Simulation summary

Si(100)-(2×1), with one OH and one H on each dimer, and every OH on the same side of the row, after replacing 0.8 OH per nm² by Cl, reaction OH(surface) + 1/2 Cl2(g) → Cl(surface) + 1/2 O2(g) + 1/2 H2(g), 1.18 nm² cell; rev-vdW-DF2//r²SCAN+rVV10 (remark: r2SCAN+rVV10 missed its lab check on metals); mean differential reaction energy over the range from zero to this coverage 1.35 eV
ZrCp(NMe2)3 adsorbed on 4H-SiC(0001), with one OH on each top Si atom, coverage 1.02 per nm², intact; r²SCAN+rVV10 (remark: an idealized termination); net QTAIM charge of the adsorbate 0.04 e; vacuum level shift ΔE$_{vac}$ due to adsorption -0.15 eV
Pt(111) slab, initially bare, with Br surface coverage of 7.5 atoms per square nanometre, reaction Br(g) → Br(surface), 0.80 nm² supercell; rev-vdW-DF2//r²SCAN+rVV10 (remark: r2SCAN+rVV10 missed its lab check; a rebuilt layer, which a real surface needn't reach; r2SCAN+rVV10's magnetism here may be an artefact); mean differential reaction energy over the range from zero to this coverage -2.48 eV
gas-phase DEA reaction InH(NH$_2$)$_2$ + e⁻ → In(NH$_2$)$_2$⁻ + H; CCSD(T)//ωB97X-D3(BJ) (remark: not checked against measurements); thermochemical reaction threshold ΔE(0 K) 1.17 eV
CrB-type YSi in Cmcm, r2SCAN structure, axes c < a < b; LAK; specific Sharvin conductance, (001) plane 0.689 ×10¹⁵ S/m²; specific Sharvin conductance, (100) plane 0.189 ×10¹⁵ S/m²; specific Sharvin conductance, (010) plane 0.280 ×10¹⁵ S/m²; specific Sharvin conductance, (110) plane 0.208 ×10¹⁵ S/m²; specific Sharvin conductance, (101) plane 0.530 ×10¹⁵ S/m²; specific Sharvin conductance, (011) plane 0.652 ×10¹⁵ S/m²
amorphous In-Ga-Zn oxide (In:Ga:Zn = 1:4:1), In atom (bonded to 5 O at 2.09 to 2.25 Å), defect-free, quenched sample 1; LAK on r²SCAN geometries (remark: such values missed their lab check, which had only other elements; a learned potential made the glass; the sign means little, as η is near 1); ¹¹⁵In quadrupolar coupling constant C_Q -241 MHz
Mg and Ti co-doped wurtzite GaN (4.17% and 4.17% of cation sites, respectively), fully relaxed, single Ga$_{44}$Mg$_2$Ti$_2$N$_{48}$ SQS; HSE06 on r²SCAN+rVV10 geometries (remark: this method missed its lab check); calculated energy gap (counting any defect levels) 3.36 eV
cerium-doped ZrO$_2$ in the polar Pca2_1 phase, Ce on 12.5% of cation sites, coherently strained (001) film, 0% biaxial, disorder represented by one Zr$_{28}$Ce$_4$O$_{64}$ quasirandom cell, single ferroelectric domain, 1-axis long, 3-axis parallel to the fluorite-referenced polarization; r²SCAN+rVV10; frozen-ion piezoelectric stress coefficient e33 0.65 C/m2; ionic contribution to the piezoelectric coefficient e33 -2.47 C/m2; C33 at fixed internal atomic coordinates 412 GPa
wurtzite aluminium nitride in No. 186, substitutional Re impurity at the Al site, charge 0, atom: Al with 4 N at 1.89 to 1.95 Å, 4.5 Å from the defect; r2SCAN; ground-state partial charge on aluminum from Bader analysis 2.40 e; Δq$_{Bader}$(Al) relative to the pristine bulk 0.00 e
gaseous Cu(P(CH3)3)(acac), 10 Pa in 100 Pa of N2, acac: acetylacetonate; unimolecular rate theory on CCSD(T)//PBE0-D3(BJ) (remark: the same calculation in ωB97M-V missed its lab check on main-group rates); log10 of the upper limit to the total single-step unimolecular decomposition rate in s⁻¹ at 100 °C -6.8; log10 of the upper limit to the total single-step unimolecular decomposition rate in s⁻¹ at 200 °C -1.6; log10 of the upper limit to the total single-step unimolecular decomposition rate in s⁻¹ at 300 °C 1.8; log10 of the upper limit to the total single-step unimolecular decomposition rate in s⁻¹ at 400 °C 4.1; conservative (lower-bound) decomposition temperature, total one-step unimolecular rate of 0.01 s⁻¹ 190 °C
bare m-WO$_3$(001) surface, ordered monolayer of the carboxylic acid C19H38O2 (R-COOH → RCOO* + H*, R = octadecyl, H* on a surface anion), 3.69 × 10¹⁴ molecules/cm², 2 per cell; optB88-vdW on rev-vdW-DF2 geometries (remark: this kind of calculation missed its lab check; such changes were mostly too negative; protons moved, so the layer isn't quite the equation's product); coating-induced work function change Δφ from the vacuum level shift under flat-band conditions -1.92 eV
perovskite cell of 8 CaTiO$_3$ units with 6 of its titanium atoms replaced by tin, stress-free P21 structure, one SQS configuration, axes of the pseudocubic cell with a ≤ b ≤ c; PBEsol (remark: not checked against measurements); length of lattice vector a 3.917 angstrom; cell length b 3.918 angstrom; lattice constant c 3.920 angstrom; volume per f.u. 60.13 Å^3; average M–X–M angle between connected octahedra 147.1 degrees; maximum deviation from 90° of the angles between lattice vectors 1.7 degrees
m-hafnium dioxide, O vacancy paired with a substitutional N impurity at the O site, charge 0, spin 1/2, on the O site with 4 Hf at a mean 2.20 Å and the O site with 3 Hf at a mean 2.08 Å, about C1 symmetry, nucleus: Hf with 6 O at 2.03 to 2.23 Å, with the most spin; DD-PBE0 on HSE06 geometries (remark: hardly checked against measurements for such a metal; the orbital term is left out, and may be large; the isotropic part lacks core polarization); Hf-177 isotropic HFCC 177 MHz; ¹⁷⁷Hf anisotropic hyperfine parameter b (A∥ = a + 2b) 13.7 MHz
tungsten silicide in No. 139, off-center H on Si's site; RPBE + defect scattering theory (remark: not checked against measurements; only the initial slope, as a whole at.% may add far less; may not be converged with the cell's size); isotropic average of the dilute-limit defect resistivity per at.% 87.3 μΩ cm per at.%
pristine W(110), reaction Ru(tmm)(CO)3 → Ru(tmm)(CO)2* + CO* (Ru(tmm)(CO)3 = tricarbonyl(trimethylenemethane)ruthenium) at a full inhibitor layer of trimethoxy(propyl)silane (bound by Si(nPr)(OMe)3 → SiC5H13O2* + CH2O* + ½ H2; 2.0 per nm²), A = 1.48 nm², P = 10 Pa; transition-state theory on r²SCAN+rVV10 (remark: not checked against measurements; a spectator ligand has slipped on or left its metal; from a constrained structure, not a true saddle; other bonds change too; the inhibitors move aside, over an unknown barrier; the product can fall back, so it assumes a further step that takes 1 s; the top may be a constrained point on the way into the layer; with estimated vibrations); log10 of the net rate per site in s⁻¹ at 150 °C, for this reaction in the absence of competing ones -13.1; log10 of the net rate per site in s⁻¹ at 250 °C, for this reaction in the absence of competing ones -12.5; log10 of the net rate per site in s⁻¹ at 350 °C, for this reaction in the absence of competing ones -13.1
pristine Ru(0001), reaction [C2H3O2]* + Ti(NMe2)4 → NMe2* + [C2H3O2]Ti(NMe2)3* (Ti(NMe2)4 = tetrakis(dimethylamido)titanium) at a full inhibitor layer of acetic acid (bound by AcOH → C2H3O2* + ½ H2; 7.6 per nm²), less one molecule per cell,, surface cell area 1.57 nm²; optB88-vdW//r²SCAN+rVV10 (remark: not checked against measurements; a chelated product may be lower; a product has no bond to the surface, and might desorb); energy of the adsorbed products relative to the separated reactants 0.27 eV
the gas-phase dissociative electron attachment e⁻ + C2F5 → CF3 + CF2⁻, parent molecule: pentafluoroethyl radical; B2GP-PLYP-D3(BJ)//ωB97X-D3(BJ) (remark: not checked against measurements); thermochemical reaction threshold ΔE(0 K) 2.18 eV
gaseous Ru(allyl)2(CO)2, name: bis(allyl)dicarbonylruthenium; ωB97M-V//ωB97X-D3(BJ); proportion of Ru 4d character in the vertically ionised molecular orbital 78 %; proportion of C 2p character in the vertically ionised molecular orbital 11 %; proportion of O 2p character in the vertically ionised molecular orbital 6 %; RMS radius of the orbital vacated by vertical ionization 1.5 angstrom
fcc copper, He hopping between interstitial positions, path: the lowest for long-range travel; RPBE (remark: the same calculation in PBEsol missed its lab check); lowest principal value of the elastic dipole difference, saddle point minus orientation-averaged ground state (positive = expansive) -2.0 eV; intermediate principal value of the saddle-point elastic dipole tensor relative to the orientation-averaged ground state (positive = expansive) 0.7 eV; maximum eigenvalue of the elastic dipole difference P$_{saddle}$ − ⟨P$_{gs}$⟩, with ⟨ ⟩ the average over orientations (positive = expansive) 0.7 eV
wurtzite Zn0.67Mg0.33O with Be on 16.7% of the cation sites, stress-free, one quasi-random Zn24Mg16Be8O48 cell, single domain; LDA (remark: not checked against measurements); stiffness tensor element c$_{11}$ 230 GPa; stiffness tensor element c$_{12}$ 127 GPa; stiffness tensor element c$_{13}$ 116 GPa; stiffness tensor element c$_{33}$ 220 GPa; stiffness tensor element c$_{44}$ 51 GPa
fluorinated monoclinic ZrO$_2$(-111) surface at a F coverage of 18.0 nm⁻², ligand transfer F* + HI → I* + HF, which hands I to a top Zr atom (originally bonded to 5 F and 3 O), 1.33 nm² supercell; r²SCAN+rVV10 (remark: the starting site has a lower form; the surface is metastable, as it has a lower form); r(I–Zr) for the newly formed bond, product 2.78 angstrom
pyridine adsorbed on bare rutile SnO2(110), intact molecule, surface coverage 0.78 nm^-2; HSE06-D3//r²SCAN+rVV10 (remark: depends on the slab's thickness); energy of adsorption, negative when adsorption is favorable -2.07 eV
MoNi$_3$ in No. 59, with b the longer of the a and b axes; PBEsol (remark: not checked against measurements); (ρ₀λ)_a, constant mean free path 19.5 ×10⁻¹⁶ Ω m²; product of bulk resistivity and electron mean free path for current along b, with constant mean free path 4.82 ×10⁻¹⁶ Ω m²; ρ₀λ product along c (constant mean free path approximation) 28.5 ×10⁻¹⁶ Ω m²; direction-averaged ρ₀λ product (constant mean free path approximation) 10.2 ×10⁻¹⁶ Ω m²
the gas-phase reaction Zn(guan)2 → Zn(guan) + guan, guan: N,N'-diisopropyl-2-dimethylamidoguanidinato; a collision-limit estimate on PBE0-D3(BJ) (remark: not checked against measurements); log10 of the upper-bound first-order rate constant (s⁻¹) in the high-pressure limit at 200 °C -18.6; log10 of the upper-bound first-order rate constant (s⁻¹) in the high-pressure limit at 300 °C -11.5; log10 of the upper-bound first-order rate constant (s⁻¹) in the high-pressure limit at 400 °C -6.6